{"formula": "CaGaGeH", "sg": "P3m1", "case": "+1% biaxial strain in the (0001) plane", "xc": "PET-OMAD-S (machine-learned potential)", "remark": "without LO-TO splitting", "highest phonon wavenumber at q = 0 (without LO–TO splitting) [cm^-1]": 1185}
{"formula": "niobium tungsten molybdenum selenide NbW2MoSe8", "sg": "Imm2", "case": "P = 1.5 GPa", "xc": "LDA", "remark": "doubtful", "density of states N(E) averaged over approximately EF ± 0.4 eV [states/eV per atom]": 0.273}
{"formula": "ZrSn2S4Se2", "sg": "P3m1", "xc": "HSE06", "calculated direct band gap [eV]": 1.875}
{"formula": "zirconium copper germanide Zr3Cu4Ge2", "sg": "P-62m", "xc": "PBE", "density of states N(E) averaged over approximately EF ± 0.2 eV [states/eV per atom]": 0.365}
{"formula": "PtFe", "sg": "P4/mmm", "case": "on the lattice of NiFe", "xc": "PBEsol", "calculated Eg [eV]": 0.00}
{"formula": "zinc-blende GaP", "sg": "F-43m", "xc": "GW (G0W0@PBEsol)", "calculated direct band gap [eV]": 2.377, "expt.": "smallest direct gap = 2.78 eV (zincblende, 300 K, at zone centre)"}
{"formula": "calcium zinc oxide Ca3ZnO4", "sg": "Pm-3m", "xc": "LDA", "calculated direct band gap [eV]": 1.234}
{"formula": "La-Pb compound La3Pb", "sg": "Pm-3m", "xc": "r2SCAN", "incompressibility [GPa]": 42}